an In vacancy with added 2 H near the interface of amorphous HfO2 on amorphous In2O3, 0.8 Å into the amorphous In2O3 from interface 1 / TASK (remark: one site in one model; shallow levels aren't counted; includes a wider rearrangement of the stack) / stable charge state at the a-In2O3 VBM: 4 e / stable charge state with the Fermi level at the conduction band minimum of a-In2O3: -1 e